Crystal; Symmetry; Theory; Remark; Result
Sc3InAl2N6; Pmmm; r²SCAN; -; hole effective mass m_h* harmonically averaged over directions 0.400 m_e
BaCa2S3; Immm, #71; r²SCAN; -; hole effective mass m_h* harmonically averaged over directions 0.774 m_e
Bi2STeF2; P3m1, #156; optPBE-vdW; doubtful; hole effective mass m_h* harmonically averaged over directions 0.727 m_e
Mg2AgGaSe4; I-42m, #121; mBJ; -; hole effective mass m_h* harmonically averaged over directions 2.232 m_e
Al3InPAsSb2; Cm, #8; HSE06; -; "hole effective mass m_h* harmonically averaged over directions 0.203 m_e; alloy formation enthalpy from the Cm parent compounds In4PAsSb2 and Al4PAsSb2 30.55 meV per atom"
RbSiH2; C2, #5; r²SCAN; -; hole effective mass m_h* harmonically averaged over directions 2.245 m_e
BaMg3Te4; P63/mmc, #194; r²SCAN; -; hole effective mass m_h* harmonically averaged over directions 0.319 m_e
CdIn2SiN4; I-42m, #121; r²SCAN; -; hole effective mass m_h* harmonically averaged over directions 0.967 m_e
K3RbMgAs2; R3m, #160; PBEsol; -; "hole effective mass m_h* harmonically averaged over directions 1.915 m_e; VRH shear modulus G 6.96 GPa; VRH Young's modulus 18.00 GPa; elastic constant C11 26.10 GPa; elastic constant C12 9.41 GPa"
Au2CuVTe4; P-42m, #111; OFR2; -; hole effective mass m_h* harmonically averaged over directions 0.308 m_e
Cd3In2GaP3Se3; Cm; HISS; -; "hole effective mass m_h* harmonically averaged over directions 0.237 m_e; VRH shear modulus G 30.09 GPa; VRH Young's modulus 78.56 GPa; highest phonon frequency at q = 0 for the cell used in the calculation 362.4 cm-1; alloy formation enthalpy from the R3m parent compounds CdInPSe and CdGaPSe -2.468 meV per atom; Poisson's ratio ν_H in the Hill approximation 0.305"
ScInCl4Br2; C2, #5; rVV10; doubtful; hole effective mass m_h* harmonically averaged over directions 1.145 m_e
Hf2TeSeS8; P-1; rVV10; -; "hole effective mass m_h* harmonically averaged over directions 0.290 m_e; VRH shear modulus G 23.32 GPa; VRH Young's modulus 57.82 GPa; highest phonon frequency at q = 0 for the cell used in the calculation 316.7 cm-1; Poisson's ratio ν_H in the Hill approximation 0.240"
H5NBr2; Imm2, #44; PBEsol+D3(BJ); -; "hole effective mass m_h* harmonically averaged over directions 1.504 m_e; VRH shear modulus G 5.57 GPa; VRH Young's modulus 15.12 GPa; Poisson's ratio ν_H in the Hill approximation 0.358"
Cd3Mg3S2Se4; P3m1, #156; r2SCAN+rVV10; -; hole effective mass m_h* harmonically averaged over directions 0.504 m_e
NaLiLaScTe4; P2/m; r²SCAN; -; "hole effective mass m_h* harmonically averaged over directions 0.415 m_e; highest phonon frequency at q = 0 for the cell used in the calculation 229.8 cm-1; alloy formation enthalpy from the P2/m parent compounds Li2LaScTe4 and Na2LaScTe4 -9.042 meV per atom"